Calculated properties

compound	system	method	enthalpy of solution of Se substituting for Ge [eV]	solution energy of Se on the Ge site at saturation [eV]	Se_Ge defect relaxation volume ΔV_rel [Å^3]	Eb(Se_Ge–vacancy) [eV]
ε1-tricopper germanide	isolated Se solute atom	DFT-r2SCAN	0.60	1.22	4.7	0.30